{"compound": "Na3LiB4C4", "space_group": "No. 187", "method": "HSEsol", "remark": "doubtful: the cell and its end members may not have kept one structure", "energy relative to the composition-weighted average of NaBC and LiBC in their P-6m2 forms [meV/atom]": 25.07}